First-principles data

[PBE] CsCl-type AlIr(110) surface, 6.3 Å thick: E_vac − EF = 5.13 eV
[PBE] AuAg₃ intermetallic, (0001)-oriented slab, thickness of about 7 Å, with substitution of the outermost Ag by In: E_vac − EF = 3.98 eV
[PBEsol] palladium chromium antimonide PdCrSb₂ (space group P3̄m1, trigonal), (101̄0) slab, 3.5 Å thick: E_vac − EF = 4.82 eV
[LDA] niobium monophosphide(110) surface (space group I4₁md, tetragonal), 7.0 Å thick: E_vac − EF = 4.25 eV
[PBEsol] RuCo2, (100) film, about 9 Å thick ({10-12} on the underlying hexagonal axes): E_vac − EF = 4.62 eV
[PBEsol] C₂SiW(112̄0) surface (space group P3m1, trigonal), 9.3 Å thick: E_vac − EF = 4.63 eV
[PBEsol] InAuSb2 (space group P3m1), (11-20) surface, 8.6 Å film: E_vac − EF = 4.43 eV
[PBE] palladium bismuth antimonide Pd₂BiSb (space group P6̄m2, hexagonal), (112̄0) slab, 6.3 Å thick: E_vac − EF = 4.39 eV
[WC] Co₂FeAl intermetallic (space group Fm3̄m, cubic), (110) slab, 8.0 Å thick: E_vac − EF = 4.65 eV
[PBE+D3(BJ)] ordered Hf₀.₅Ti₀.₅SSe (space group P2/m, monoclinic), nanosheet, layer count 1: E_vac − EF = 5.44 eV
[PBE] TiNbO4 (space group Cmmm), (100) surface, 9.9 Å film: E_vac − EF = 4.93 eV
[PBEsol] hcp palladium(0001) surface, 11.4 Å thick: E_vac − EF = 5.44 eV [experiment: Pd (Fm-3m): work function 5.12 eV (given as minus the chemical potential of the bulk metal)]
[PBEsol] C₂NTi₂V(110) surface (space group I4mm, tetragonal), 6.3 Å thick: E_vac − EF = 3.67 eV
[PBE] palladium nickel germanide PdNiGe (space group P4/nmm, tetragonal), (100) slab, 3.6 Å thick: E_vac − EF = 4.73 eV
[LDA] IrAl₃ intermetallic (space group P6₃/mmc, hexagonal), (112̄0) slab, 6.4 Å thick: E_vac − EF = 4.53 eV
[PBEsol] C54 titanium digermanide(001) surface, 10.9 Å thick: E_vac − EF = 4.12 eV
[r²SCAN] elemental tin, (001)-oriented slab, thickness of about 9 Å, with substitution of the outermost Sn by As: E_vac − EF = 4.34 eV
[RPBE] indium monobismuthide, (100)-oriented slab, thickness of about 10 Å, with substitution of the outermost Bi by Sb: E_vac − EF = 3.93 eV
[PBE] N₃Nb₂Si(101̄0) surface (space group P3̄m1, trigonal), 9.9 Å thick: E_vac − EF = 3.92 eV
[PBE+rVV10L] ε-dititanium nitride(100) surface, 19.8 Å thick: E_vac − EF = 3.42 eV
[PBE] ordered RuSbTe₀.₅S₀.₅(001) surface (space group P2₁, monoclinic), 12.0 Å thick: E_vac − EF = 4.05 eV
[r²SCAN] ZrTiGe2Si2 (space group F222), (110) surface, 11.0 Å film: E_vac − EF = 3.92 eV
[r²SCAN] HfTiCSi (space group Pmn21), (100) surface, 6.1 Å film: E_vac − EF = 3.20 eV
[LDA] MgNSe3, neutral Mg vacancy in a sheet, 30-atom cell (remark: doubtful): E_vac − EF = 5.48 eV
[PBEsol] iridium palladium nickel germanide IrPd₂NiGe₂ (space group P4/nmm, tetragonal), (100) slab, 3.7 Å thick: E_vac − EF = 4.98 eV
[revPBE] CoNiGeSi (space group Pmc21), (010) surface, 17.5 Å film: E_vac − EF = 3.90 eV
[revPBE] HfMo2S6, sheet: E_vac − EF = 5.42 eV
[r2SCAN+rVV10] CNTiV(110) surface (space group P4/mmm, tetragonal), 8.3 Å thick: E_vac − EF = 3.69 eV
[PBEsol] Cu3Ti-type Cu₃Sn(001) surface, 9.6 Å thick: E_vac − EF = 4.37 eV
[BLYP] C49 HfSi2 (space group Cmcm), (001) surface, 9.1 Å film: E_vac − EF = 4.00 eV [experiment: HfSi2 (Cmcm): work function 4.51 eV (298 K)]
[PBE] Zr2Ta3 (space group R-3m), (0001) surface, 9.8 Å film: E_vac − EF = 3.04 eV
[PBEsol] ordered GeS₀.₅Se₀.₅, substitutional Al impurity at the Ge site (Al_Ge) (next to 2 S and 1 Se) in a sheet, dopant: Al, 12.5% (remark: doubtful): E_vac − EF = 3.42 eV